DFT results

Crystal & Symmetry & System & Method & Film refractive index at 248 nm & 248 nm k value of the film \\
\hline
monoclinic Ga1 K1 Te2 & C2/c & gap: HSE06, wavelength: 248, period: 100, width: 30, height: 150 & r2SCAN with the gap of HSE06, with independent particles & 2.81 & 1.55 \\
monoclinic Ag1 Bi8 Cu7 O8 S6 Se2 & Pm & gap: own, wavelength: 248, period: 100, width: 30, height: 150 & r2SCAN+rVV10, with independent particles & 2.82 & 1.68 \\
CsRbMgCd2Te4 & Ima2 & gap: G0W0, wavelength: 248, period: 100, width: 30, height: 150 & r2SCAN+rVV10 with the gap of G0W0@r2SCAN, with independent particles & 2.94 & 1.18 \\
tetragonal Al2 Cd3 Mg1 Na2 Te8 & P-4 & gap: G0W0, wavelength: 248, period: 100, width: 30, height: 150 & r2SCAN with the gap of G0W0@r2SCAN, with independent particles & 2.84 & 1.33 \\